First-principles data

| Formula | Case | Method | Remark | O-H bond length (charge state +3) [Å] | Harmonic O-H stretch wavenumber (charge state +3) [cm-1] | Anharmonic O-H stretch wavenumber (charge state +3) [cm-1] | Harmonic O-D stretch wavenumber (charge state +3) [cm-1] | Anharmonic O-D stretch wavenumber (charge state +3) [cm-1] |
|---|---|---|---|---|---|---|---|---|
| an O vacancy with added H near the interface of monoclinic HfO2(001) on amorphous SiO2 | 0.2 Å into the monoclinic HfO2 from interface 1 | DFT (r2SCAN) | one site in one model; the passivant doesn't stay bonded at the defect; its depth differs with its charge; this method missed its lab check | 0.968 | 3724 | 3553 | 2711 | 2620 |